DFT results

compound, symmetry, system, method, remark, result
4H-silicon carbide, -, "Mo incorporated on the C sublattice (MoC), site 2b at 1/3 2/3 0.44", DD-RSH-CAM, further charges may be stable, "ZPL for capture of a valence-band hole (initial charge state 0) 1.87 eV; reorganization energy for hole capture by the q = 0 defect 0.30 eV; mean phonon energy Eph for capture of a hole by the 0 charge state 75 meV; lower limit on the Huang–Rhys factor for hole capture by a center of charge 0 4.0; classical energy barrier for hole capture by multiphonon emission at charge 0 2.08 eV; Eem (radiative h⁺ capture, initial charge 0) 1.57 eV"
sodium hexachloroniobate, P2_1/c, -, r2SCAN+rVV10, -, bulk interlayer spacing 9.36 Å; closest interlayer contact distance 3.53 Å
NiTiTe2, Pmna, -, r2SCAN+rVV10, -, nearest-neighbour Ni–Ni distance 2.47 Å; NN Ni–Te separation 2.52 Å; NN Ni–Ti separation 2.55 Å
AlB2-type magnesium diboride, P6/mmm, "(0001) facet, a half-occupied layer of Mg termination above 2 B", r2SCAN, -, workfunction 3.58 eV